{"formula": "Rb4Hf2(O2)F10", "sg": "C2/m", "case": "element: O", "xc": "r²SCAN+rVV10, harmonic", "RMS displacement of O along one axis at 298 K (r2SCAN) [Å]": 0.148}